Calculations on Ta$_2$TiGe$_3$C$_6$ [P3m1] with HISS yield a density of states within about 0.4 eV of the Fermi level of 0.229 states/eV per atom.

Calculations on C$_{40}$H$_{24}$S$_2$ [P-1] (P = 1 GPa) with r²SCAN+D3(BJ) yield an electron effective mass of 0.71 m_e.